DFT results

According to r2SCAN, H1 Lu1 Se1 in P6̄m2, hexagonal has a volume of 15.5 Å3/atom.

At the PBEsol level, the In3 Ni1 Rh2 (101̄0) surface in P3̄m1, trigonal (slab thickness = 11.6 Å) shows an E_surf of 1.38 J m-2.

At the r2SCAN level, C substituting for N (site 1 of 2) in Al6N2P3As in Cm (1 in 6) shows an a-axis length of 13.70 Å, a cell length b of 3.556 Å, a lattice constant c of 8.598 Å, a mean distance between the dopant and its 4 nearest neighbours of 1.979 Å and a ΔV_atom/V_atom of 0.391 %.

At the PET-OMat-S (machine-learned potential) level, Ba2SrSn2Sb4 in C2/m shows a lowest zone-center optical phonon frequency (negative if imaginary) of 37.06 cm^-1.

At the r2SCAN level, MnAs2F12 in P-1 shows an electron band mass of 0.81 m0.

At the PBEsol level, the (110) surface of SrGeF6 in Fm-3m (14.9 Å film) shows an E_surf of 0.53 J m-2.

At the PBEsol level, Mg2 Mo3 O8 in P6₃mc, hexagonal (remark: doubtful: a label or description may not fit the structure that was computed) shows an average DOS within approximately ±0.4 eV of the Fermi level of 0.076 states/eV per atom.

At the PBEsol level, I6 K1 Rb1 Sn1 in Pc, monoclinic shows a ΔHf of -1.06 eV/atom.

At the r2SCAN level, the Cs1 S3 Sn1 (110) surface in P1̄, triclinic (slab thickness = 10.8 Å) shows an ionization potential of 5.43 eV.

At the MACE-MPA-0 (machine-learned potential) level, a Fe-on-Sc substitution (Fe_{Sc}) in discandium carbide (Sc₂C) in P3̄m1, trigonal (1 in every 18 substituted) shows a substitution energy E_sub of 1.08 eV.

According to HSE03, the neutral Bi vacancy (V_{Bi}) (site 1 of 2) in parkerite-type Ni₃Bi₂Se₂ (calculated in a cell of 28 atoms) has an average DOS within approximately ±0.4 eV of the Fermi level of 0.239 states/eV per atom.

At the BLYP level, MgCdZn2Te4 in R3m shows a theoretical largest gap near EF of 0.964 eV and a theoretical HOMO-LUMO energy gap ΔEHL of 0.964 eV.